Simulation summary

Within DFT-r2SCAN, B2 HfCo (space group Pm-3m) is found to have a m_spin(Hf) of 0.18 μB and a m_spin(Co) of 1.44 μB. C15 HfZn2 was studied in revPBE, where its m_spin(Hf) equals 0.48 μB.